Calculated properties

Calculations on the LaTiGe(100) surface (P4/nmm) (4.1 Å thick film) with HSE12s yield a density of states within about 0.2 eV of the Fermi level of 0.580 states/eV per atom, a spin polarisation near the Fermi level of -28.04 % and a largest spin moment on one atom of 1.211 μB. Calculations on TiNb<sub>2</sub>Sb (P4<sub>2</sub>/mmc) with r2SCAN+SOC yield a density of states within about 0.4 eV of the Fermi level of 1.013 states/eV per atom.